Computed values

| formula | symmetry | functional | result |
|---|---|---|---|
| Ag3Al2V3O12 | Ia-3d | the study of doping limits (r2SCAN, against HSE06's band edges) | p-type Fermi level limit above Ev 0.56 eV; n-type doping limit below the CBM 1.64 eV |
| MoSi2P4 | R3m, rhombohedral | the study of doping limits (r2SCAN+rVV10, against HSE06's band edges) | p-type Fermi level limit above Ev -0.51 eV; n-type doping limit below the CBM -0.95 eV |
| NbKO2 | R3m, rhombohedral | the study of doping limits (r2SCAN, against HSE06's band edges) | p-type Fermi level limit above Ev -1.80 eV |
| Mg2P2Se6 | R-3, rhombohedral | the study of doping limits (r2SCAN+rVV10, against HSE06's band edges) | p-type Fermi level limit above Ev 0.19 eV; n-type doping limit below the CBM 0.87 eV |
| Sc2Cu2Ba3O5Se2 | I4/mmm, tetragonal | the study of doping limits (r2SCAN, against HSE06's band edges) | p-type Fermi level limit above Ev -0.76 eV; n-type doping limit below the CBM 2.17 eV |
| ordered Ba2.5Sr3.5ScInIr2O12 | P2, monoclinic | the study of doping limits (r2SCAN, against HSE06's band edges) | p-type Fermi level limit above Ev -1.24 eV; n-type doping limit below the CBM 2.07 eV |
| PbMg2O4 | P4122 | the study of doping limits (r2SCAN, against HSE06's band edges) | p-type Fermi level limit above Ev 1.36 eV; n-type doping limit below the CBM -0.11 eV |
| La2SiO4Te | Pbcm, orthorhombic | the study of doping limits (r2SCAN, against HSE06's band edges) | p-type Fermi level limit above Ev -0.08 eV; n-type doping limit below the CBM 0.91 eV |
| ZnSiP2 | Pna21, orthorhombic | the study of doping limits (r2SCAN, against HSE06's band edges) | p-type Fermi level limit above Ev -0.14 eV; n-type doping limit below the CBM 0.26 eV; max(n-type doping limit below CBM, p-type doping limit above VBM) 0.26 eV |
| ordered HfNiSn0.5Ge0.5 | P-4m2, tetragonal | the study of doping limits (r2SCAN+rVV10, against HSE06's band edges) | p-type Fermi level limit above Ev -0.56 eV; n-type doping limit below the CBM -0.88 eV |
| PdMg2O4 | Cm, monoclinic | the study of doping limits (r2SCAN, against HSE06's band edges) | p-type Fermi level limit above Ev 0.75 eV; n-type doping limit below the CBM 0.53 eV; doping limit (lesser of n-type and p-type) 0.53 eV |
| rutile GeO2 | P42/mnm | the study of doping limits (r2SCAN, against HSE06's band edges) | p-type Fermi level limit above Ev 0.51 eV; n-type doping limit below the CBM -1.20 eV |
| LuLaSe3 | P21/m, monoclinic | the study of doping limits (r2SCAN+rVV10, against HSE06's band edges) | p-type Fermi level limit above Ev -0.45 eV; n-type doping limit below the CBM -0.86 eV |
| SbO5P | C2/c, monoclinic | the study of doping limits (r2SCAN, against HSE06's band edges) | p-type Fermi level limit above Ev 1.15 eV; n-type doping limit below the CBM -0.88 eV |
| Al6MgSi4C9 | P21/c, monoclinic | the study of doping limits (r2SCAN, against HSE06's band edges) | p-type Fermi level limit above Ev 0.65 eV; n-type doping limit below the CBM 1.03 eV; doping limit (lesser of n-type and p-type) 0.65 eV |
| Li3Ga4AsTe6 | R3 | the study of doping limits (r2SCAN, against HSE06's band edges) | p-type Fermi level limit above Ev 0.59 eV; n-type doping limit below the CBM 0.29 eV; doping limit (lesser of n-type and p-type) 0.29 eV |
| Tl9GaTi3O12 | P1 | the study of doping limits (r2SCAN, against HSE06's band edges) | p-type Fermi level limit above Ev 0.98 eV; n-type doping limit below the CBM 0.84 eV; doping limit (lesser of n-type and p-type) 0.84 eV |
| Mg7CaSi8As16 | P1, triclinic | the study of doping limits (r2SCAN, against HSE06's band edges) | p-type Fermi level limit above Ev 0.89 eV; n-type doping limit below the CBM 0.85 eV; doping limit (lesser of n-type and p-type) 0.85 eV |
| SnMgS3 | Cmc21, orthorhombic | the study of doping limits (r2SCAN+rVV10, against HSE06's band edges) | p-type Fermi level limit above Ev 0.81 eV |
| Si3SbAs3 | C2/m, monoclinic | the study of doping limits (r2SCAN+rVV10, against HSE06's band edges) | p-type Fermi level limit above Ev -0.44 eV |
| Zn2MgO3 | Cmc21, orthorhombic | the study of doping limits (r2SCAN, against HSE06's band edges) | p-type Fermi level limit above Ev 0.07 eV; n-type doping limit below the CBM -1.36 eV |
| chalcopyrite CdSiAs2 | - | the study of doping limits (r2SCAN, against HSE06's band edges) | p-type Fermi level limit above Ev -0.35 eV; n-type doping limit below the CBM 0.03 eV |
| Y2Te3 | Fddd, orthorhombic | the study of doping limits (r2SCAN+rVV10, against HSE06's band edges) | p-type Fermi level limit above Ev 0.16 eV; n-type doping limit below the CBM -0.93 eV |
| VTl3O4 | P63, hexagonal | the study of doping limits (r2SCAN, against HSE06's band edges) | p-type Fermi level limit above Ev 0.53 eV |